Calculated properties

| Formula | Symmetry | Case | Functional | Result |
|---|---|---|---|---|
| SnIn2Te | I-42d, No. 122 | start: r²SCAN | G0W0's levels and their symmetry (from r²SCAN, with HSE06's spin-orbit coupling) | G₀W₀ margin of the topological class 0.05 eV; E_inv (G0W0, negative for inverted bands) 0.05 eV |
| LiRh2Bi | Fm-3m | - | G0W0 from HSE06 with spin-orbit coupling | G₀W₀ margin of the topological class 1.43 eV |
| PbY2Te | R-3m, No. 166 | start: HSE06 | G0W0 from HSE06 with spin-orbit coupling | G₀W₀ margin of the topological class 0.14 eV; E_inv (G0W0, negative for inverted bands) -0.14 eV |